DFT results

compound	system	theory	remark	binding energy E_b of the hafnium 4f7/2 level with respect to the vacuum level of the surface without adsorbates (calibrated to one measured line) [eV]
OH-terminated amorphous HfO₂ (6.7 OH nm⁻²)	Hf atom (in C6H18HfN3; bonded to 3 N, and to 2 O of the surface) of the adsorbed product of the step O-H* + Hf(NMe2)4 → O-Hf(NMe2)3* + HNMe2, adsorption density 0.84 nm⁻²	HSE06 ΔSCF on r2SCAN+rVV10 geometries	its lab check passed, but had no case like this; one small patch, and a learned potential made the glass; its calibration, in a metal, may not carry over; the product may have lower forms; less sure for a transition metal in a compound	19.98